Computed values

Ba2Mg3ZnSn4 (P-4m2) by DFT (r2SCAN) => real part of the dielectric constant at a wavelength of 633 nm 11, imaginary part of the dielectric function at 633 nm 18
MgCu4Ge (#216) by DFT (r2SCAN) => real part of the dielectric constant at a wavelength of 633 nm -17, imaginary part of the dielectric function at 633 nm 21
Y3Ni3Ga8 (#12) by DFT (r2SCAN) => real part of the dielectric constant at a wavelength of 633 nm -2.0, imaginary part of the dielectric function at 633 nm 23
Fe2CoCuN (#123) by DFT (r2SCAN) => real part of the dielectric constant at a wavelength of 633 nm 2.9, imaginary part of the dielectric function at 633 nm 16
NbCo2Zn (#225) by DFT (r2SCAN) => real part of the dielectric constant at a wavelength of 633 nm 15, imaginary part of the dielectric function at 633 nm 30
La2Sc2Ga2O (#139) by DFT (r2SCAN) => real part of the dielectric constant at a wavelength of 633 nm 2.0, imaginary part of the dielectric function at 633 nm 15
CaNi5P3 (#63) by DFT (r2SCAN) => real part of the dielectric constant at a wavelength of 633 nm -0.88, imaginary part of the dielectric function at 633 nm 17
ZrNi9Sb2 (#123) by DFT (r2SCAN) => real part of the dielectric constant at a wavelength of 633 nm -8.0, imaginary part of the dielectric function at 633 nm 22